Q: What does HSE12 give for substitutional Ge on the Al site (next to 6 Al, 3 Ta and 3 Zr) in Zr₃Ta₃Al₂C₄ in P3m1 (1 in every 6 substituted)?
A: The D(E) averaged from about 0.4 eV below to about 0.4 eV above E_F is 0.240 states/eV per atom.

Task: estimate the DFT (PBEsol) result for the Mg₂Pd₄In₃ (112̄0) surface in P3̄m1 (d_slab = 6.8 Å).
Answer: D(E) averaged from about 0.2 eV below to about 0.2 eV above E_F 0.406 states/eV per atom

Task: estimate the PET-OMat-S (machine-learned potential) result for a neutral Zn antisite on the Ni site (site 1 of 2) in Ni₆ZnSn in P6̄m2 (24-atom supercell, referenced to the pure elements).
Answer: E_form -0.19 eV

Q: What does DFT (PBEsol) give for TiNbMo₅ in Fmm2 (remark: without LO-TO splitting)?
A: The ω_max(Γ) is 261 cm^-1.

Task: estimate the HISS result for NbPo₂H in R3m.
Answer: calculated electronic band gap 1.18 eV

Q: What does DFT (PBEsol) give for Zr5Ru4Cu in P4/mmm?
A: The enthalpy of formation is -0.53 eV per atom.

Task: estimate the rMS-RPBEl result for substitutional Pb on the Bi site in Ga₃Bi in P6₃/mmc (1 in every 6 substituted) (remark: doubtful: it includes the strain energy of another functional's geometry).
Answer: substitutional energy -0.06 eV

Task: estimate the WC result for substitutional Sb on the Pt site in Tl₂PtCl₄Br₂ in I4/mmm (1 in every 4 substituted) (remark: doubtful: the moment doesn't fit the electron count, so bands are partly filled on this k-mesh).
Answer: net spin magnetization integrated over the cell 0.889 Bohr magnetons and largest single-site spin moment (m_max) 0.159 Bohr magnetons

Q: What does MS1 give for the Ag₂Cr₂SiS₆ (010) surface in C2/m (d_slab = 15.4 Å) (remark: not the ground state; doubtful: it includes the strain energy of another functional's geometry)?
A: The surface energy per unit area is 0.68 J/m2.

Q: What does DFT (PBEsol) give for the Pb₄SnSe₂Te₃ (010) surface in C2/m (d_slab = 6.7 Å)?
A: The surface energy per unit area is 0.51 J/m2.

Q: What does DFT-LDA give for the Pb₃O₄ (100) surface in Pbam (d_slab = 13.6 Å) (remark: doubtful: it includes the strain energy of another functional's geometry)?
A: The surface energy per unit area is 0.37 J/m2.

Task: estimate the r2SCAN+D3(BJ) result for a two-dimensional structure of VPtSe₃Te in Pm (2 monolayers).
Answer: D(E) averaged from about 0.2 eV below to about 0.2 eV above E_F 0.109 states/eV per atom, spin polarization P close to the Fermi level 17.15 % and largest single-site spin moment (m_max) 1.306 Bohr magnetons

Task: estimate the AM05 result for Bi substituting for Te (next to 2 Pb and 4 Sn) in PbSnSTe in P1 (1 in 8) (remark: doubtful: it includes the strain energy of another functional's geometry).
Answer: substitutional energy 1.32 eV

Q: What does r2SCAN+rVV10 give for TaCoAl₅ in P4/mmm?
A: The D(E) averaged from about 0.4 eV below to about 0.4 eV above E_F is 0.435 states/eV per atom.

Task: estimate the hybrid DFT (HSE06) result for CoRuCu₁₆ in C2/m.
Answer: net magnetic moment μ 0.18 μB/atom

Task: estimate the DFT (PBEsol) result for a neutral Gd antisite on the Cu site in Gd₂CuO₄ in Cmce (28-atom supercell).
Answer: D(E) averaged from about 0.4 eV below to about 0.4 eV above E_F 0.091 states/eV per atom, spin polarization P close to the Fermi level -0.08 %, net spin magnetization integrated over the cell 63 Bohr magnetons and largest single-site spin moment (m_max) 6.845 Bohr magnetons